When tetraisopropoxohafnium adsorbed on a full inhibitor layer of (dimethylamino)trimethylsilane (bound by SiMe3(NMe2) + H* → SiC3H9* + C2H7N; 2.5 per nm²), less one molecule per cell, on non-crystalline HfO2 with 6.7 surface OH groups per square nanometer (cell footprint 1.19 nm²) is calculated with transition-state theory on optB88-vdW//r²SCAN+rVV10 (remark: not checked against measurements; one patch of a glass that a learned potential made; with estimated vibrations), the Arrhenius activation energy for molecular desorption (250 °C) is 1.48 eV, the log10(k_des/s⁻¹) for molecular desorption at 150 °C is 2.2, the log10(k_des/s⁻¹) for molecular desorption at 250 °C is 5.6 and the log10(k_des/s⁻¹) for molecular desorption at 350 °C is 7.9. When the reaction MoO2(acac)2 → C10H13MoO6* + H* (by C-H scission, with the H going to the surface's N; MoO2(acac)2 = bis(acetylacetonato)dioxomolybdenum) on pristine (100) surface of TiN (cell footprint 1.78 nm²) is calculated with RPBE//r²SCAN+rVV10 (remark: r2SCAN+rVV10 missed its lab check on barriers; crowded by its periodic images), the apparent barrier (transition state vs. separated reactants) is -0.44 eV. When H2 adsorbed on a full inhibitor layer of CF3COOH (bound by CF3COOH → C2O2F3* + ½ H2; 6.1 per nm²) on bare Cu(111) (1.48 nm² cell, gas at 10 Pa) is calculated with transition-state theory on r²SCAN+rVV10 (remark: this method missed its lab check on layers' densities and losses), the base-10 logarithm of the equilibrium fractional coverage of the intact adsorbate at 250 °C, without reactions is -10.8. When the reaction O-H* + Ru(tmm)(CO)3 → O-Ru(CO)3(tmm·H)* (Ru(tmm)(CO)3 = tricarbonyl(trimethylenemethane)ruthenium) at a full inhibitor layer of (dimethylamino)trimethylsilane (bound by SiMe3(NMe2) → SiC3H9* + C2H6N*; 0.7 per nm²) on dried amorphous SiO2, with strained, exposed Si and 1.4 free OH per nm² (1.45 nm² cell) is calculated with r²SCAN+rVV10 (remark: one patch of a glass that a learned potential made; the slab has a lower form), the reacting H–C bond distance at the saddle point is 1.99 angstrom, the reacting Ru–O bond distance at the saddle point is 2.67 angstrom, the reacting O–H bond distance at the saddle point is 0.99 angstrom and the reacting Ru–C bond distance at the saddle point is 3.18 angstrom.